Calculated properties

When the reaction AcOH → C2H4O2* (in which the surface's Si-Si bond parts; AcOH = acetic acid) on Si(100)-(2×1), with one H on each dimer atom (1.18 nm² cell) is calculated with r2SCAN+rVV10, the d_TS(O–Si) of the bond formed in the reaction is 1.80 angstrom, the d_TS(C–Si) of the bond formed in the reaction is 3.13 angstrom, the transition-state distance of the cleaved Si-Si bond is 3.20 angstrom and the lower limit on the imaginary-mode wavenumber at the TS is 202 cm⁻¹.